Within RPBE on r2SCAN geometries, dissolved Ga in tetragonal Nb4N3 (space group I4/mmm) (element-rich limits at μi = μi(pure element) or where a vacancy formation energy reaches zero, other compounds neglected) (remark: the same calculation in r2SCAN missed its lab check) is found to have an equilibrium activation energy for diffusion by the Nb vacancy mechanism, relative to its most stable site (Nb-rich limit) of 4.38 eV and an equilibrium activation energy Q for diffusion via Nb vacancies in the N-rich limit, measured from its lowest-energy site of 3.01 eV.